- tetragonal KAlSnO$_{4}$ [I$\bar{4}$]: DFT (LDA) (remark: doubtful: it relaxed to a cell whose proportions differ from the given one's by over 8%) volume 16.1 Å³ per atom
- NiSn3Pb [C2221]: DFT-r2SCAN volume 24.6 Å³ per atom
- monoclinic K$_{3}$GeSe$_{3}$ [C2/m]: PET-MAD-S 1.6+D3(BJ) (machine-learned potential) volume 30.7 Å³ per atom
- orthorhombic Ti$_{2}$Mo$_{2}$CN$_{3}$ [Imm2]: DFT-r2SCAN volume 9.9 Å³ per atom
- tetragonal RuCuIn [P4/nmm]: PET-MAD-S 1.6 (machine-learned potential) bulk modulus 139 GPa
- monoclinic CsAuO$_{2}$ [C2/m]: DFT-PBEsol formation energy -0.75 eV per atom
- Cd2Zn4S5Se [R3m]: PET-MAD-S 1.6 (machine-learned potential) bulk modulus 66 GPa
- double perovskite Sr$_{2}$AlTaO$_{6}$: SevenNet-0 (machine-learned potential) formation energy -3.10 eV per atom
- cubic Mg$_{2}$RuH$_{6}$ [Fm$\bar{3}$m]: DFT (LDA) (remark: doubtful) hole mass (harmonic mean over directions) 8.819 m_e
- YTiIrZn [F-43m]: DFT-HSE06 density of states within about 0.2 eV of the Fermi level 0.372 states/eV per atom, mean Fermi velocity 3.555 10⁵ m/s
- TiNb2Sn [Ama2]: DFT-PBEsol density of states within about 0.2 eV of the Fermi level 1.517 states/eV per atom
- cubic Ba$_{2}$AlNbO$_{6}$ [Fm$\bar{3}$m]: PET-MAD-S 1.6 (machine-learned potential) volume 12.7 Å³ per atom